DFT results

When trimethylgallium adsorbed on a full inhibitor layer of aniline (bound by aniline + OH* → C6H6N* + H2O; 4.2 per nm²) on amorphous HfO2 surface bearing 6.7 OH groups per nm² (A = 1.19 nm², P = 10 Pa) is calculated with transition-state theory on rev-vdW-DF2//r2SCAN+rVV10 (remark: not checked against measurements; one patch of a glass that a learned potential made; with estimated vibrations), the log10 θeq of the intact molecule at 250 °C, neglecting reactions is -8.5.